Formula & Space group & Functional & Result \\
\hline
KLiTe & P4/nmm & PBEsol & calculated minimum direct band gap 2.471 eV \\
OsGe & P2$_{1}$3 & LDA & average volume per atom 14.5 Å³ per atom \\